Q: What does r2SCAN give for Cu6MgY12 (No. 204)?
A: The states at the Fermi level per eV per atom of its element (Y 4d) is 0.56 and the states at the Fermi level per eV per atom of its element (Cu 3d) is 0.058.

Task: estimate the r2SCAN result for Ba2CaOsN4 (Pmmn).
Answer: nearest neighbours (Os–N) 1.79 Å, nearest neighbours (Ca–N) 2.25 Å and nearest neighbours (Ba–N) 2.81 Å